Q: What does DD-RSH-CAM give for Y2SiMoO8 in I-4?
A: The calculated energy gap is 5.14 eV.

Q: What does DFT-PBEsol give for LaNiAl2 in Cmcm?
A: The calculated energy gap is 0.00 eV.